| compound | symmetry | system | functional | spin-up minus spin-down electron count in the atom's Voronoi cell [electrons] |
|---|---|---|---|---|
| diamond cubic Si | Fd-3m | Ga on Si's site next to In on Si's site, charge -1, spin 1/2, about C3v symmetry, nucleus: Si with 3 Si at 2.34 to 2.35 Å and 1 Ga at 2.37 Å, 2.37 Å from the atom with the most spin, mean of 3 alike | DD-PBE0 on HSE06 geometries | 0.028 |